AgAl3Au2Sc3 (#159)
functional: PET-OMAD-S (machine-learned potential)
mean atomic volume: 18 Å^3/atom

Pt2Sc3Sn3 (10-10) surface (#189), 12.8 Å thick
functional: SOGGA
density of electronic states g(E) within roughly 0.2 eV on either side of the Fermi level: 0.523 states/eV per atom

As2Ga2In5Sb5 (#8), germanium atom occupying an indium lattice site (site 3 of 5), 1/15 substitution
functional: MACE-MPA-0 (machine-learned potential)
substitution energy E_sub: 0.7 eV

BLa2Pd6 (0001) surface (#164), 5.3 Å thick
functional: r2SCAN
remark: doubtful
WF: 3.5 eV

Pt5Zn4Zr (#123)
functional: r2SCAN
a-axis lattice constant: 2.907 angstrom
c lattice constant: 17.58 angstrom
ρ: 14.84 g cm⁻³
⟨d_NN⟩: 2.679 angstrom
minimum interatomic distance: 2.643 angstrom

HfMgPdZr (#99)
functional: r2SCAN
a-axis lattice constant: 3.270 angstrom
c lattice constant: 7.454 angstrom
ρ: 8.344 g cm⁻³
⟨d_NN⟩: 2.870 angstrom
minimum interatomic distance: 2.790 angstrom

1T-CrTe2 (P-3m1)
functional: r2SCAN+rVV10
density of electronic states g(E) within roughly 0.2 eV on either side of the Fermi level: 0.423 states/eV per atom
mean Fermi velocity ⟨v_F⟩: 6.376 10⁵ m/s
spin polarization near the Fermi level: 31.82 %
max. atomic spin moment m_s: 3.063 Bohr magnetons

Ta8Sn (I4/mmm), (100) surface, 9.8 Å film
functional: HSE06
density of electronic states g(E) within roughly 0.2 eV on either side of the Fermi level: 0.703 states/eV per atom